PdSiS3 in C2/m, #12 was studied in r2SCAN+rVV10, where its root-mean-square displacement of palladium atoms along a at 298 K equals 0.130 Å, its Pd rms displacement from equilibrium along b, ⟨u_b²⟩^(1/2), at 298 K equals 0.082 Å, its u_rms,∥c(Pd, 298 K) equals 0.105 Å, its root-mean-square displacement of silicon atoms along a at 298 K equals 0.137 Å, its Si rms displacement from equilibrium along b, ⟨u_b²⟩^(1/2), at 298 K equals 0.083 Å and its u_rms,∥c(Si, 298 K) equals 0.107 Å.